Simulation summary

r2SCAN meta-GGA gives Sc3InS6 (space group R3) a volume of 21.5 Å³ per atom.
DFT (PBEsol) predicts that Ta2AlC MAX phase (space group P63/mmc) has a volume of 14.1 Å³ per atom.